Computed values

- Fm-3m ZrO2(110) on P2/c ScNbO4(110): r²SCAN+rVV10 with HSE06 band edges valence offset (film less substrate) 0.46 eV, conduction offset (film less substrate) 0.32 eV
- F-43m ZnS(110) on I-42d CuAlSe2(110): r²SCAN+rVV10 with dielectric-dependent hybrid r²SCAN band edges valence offset (film less substrate) -1.29 eV
- P-3m1 Nd2O2Se(0001) on R-3m Bi2Te2Se(0001): r²SCAN+rVV10 with HSE06 band edges (remark: 4f levels left out) valence offset (film less substrate) 0.27 eV
- YNiSb (110) (F-43m)/KNdTe2 (10-14) (R-3m) junction: r²SCAN+rVV10 with HSE06 band edges (remark: 4f levels left out) valence offset (film less substrate) 0.74 eV, conduction offset (film less substrate) -0.45 eV